Calculated properties

We ran HSE06 on r²SCAN geometries on an O atom (bonded to 2 Ga and 1 Zn; 3.70 Å from the defect) at interstitial H (charge -1; as a hydroxyl; nearest metals Ga at 2.4 Å, Zn at 2.6 Å, In at 2.6 Å, Ga at 3.0 Å and Ga at 3.1 Å) in low-density amorphous InGaZnO4 (4.75 g/cm³) (remark: such values missed their lab check; a learned potential made the glass; metals trap two of the electrons, and in HSE06 such forms are almost never as stable as charge +1; includes a lasting rearrangement of the glass) and found that its ¹⁷O C_Q is -5.51 MHz.